Simulation summary

[optB88-vdW] Br2CoCrTe2 (P-1, no. 2) (remark: doubtful: it includes the strain energy of another functional's geometry): mixing enthalpy with respect to C2/m CoTeBr and C2/m CrTeBr = 25.32 meV per atom